DFT results

- cubic FeBe₃ (Pm-3m): DFT-r2SCAN shear modulus 114 GPa, Young's modulus 275 GPa
- tetragonal RbNi₂S₂ (I4/mmm): DFT-r2SCAN shear modulus 32 GPa, Young's modulus 78 GPa
- orthorhombic Hf₃MoZn₂ (Cmmm): DFT-r2SCAN shear modulus 52 GPa, Young's modulus 139 GPa
- trigonal Ge₃N₄ (P31c): DFT-r2SCAN shear modulus 99 GPa, Young's modulus 253 GPa; vs observed: Ge3N4 (γ, spinel, Fd-3m): shear modulus = 141 GPa (nanoindentation)
- orthorhombic Ba₅Nb₅O₁₇ (Immm): DFT-PBEsol shear modulus 62 GPa, Young's modulus 155 GPa
- orthorhombic LaB₂O₄F (Pbca): DFT-r2SCAN shear modulus 36 GPa, Young's modulus 94 GPa
- YHf3N4 (R-3m): DFT-PBEsol shear modulus 163 GPa, Young's modulus 403 GPa
- pseudobrookite Fe₂TiO₅: r²SCAN+U shear modulus 73 GPa, Young's modulus 193 GPa
- Hf5NiPb3 (P63/mcm): r²SCAN+rVV10 shear modulus 61 GPa, Young's modulus 157 GPa
- Mg17Al11Pb (Cm): DFT-r2SCAN shear modulus 24 GPa, Young's modulus 63 GPa
- Zn2Sn3O8 (C2/m): DFT-r2SCAN shear modulus 54 GPa, Young's modulus 144 GPa
- orthorhombic Zr₃NiB₃ (Cmcm): DFT-r2SCAN shear modulus 119 GPa, Young's modulus 293 GPa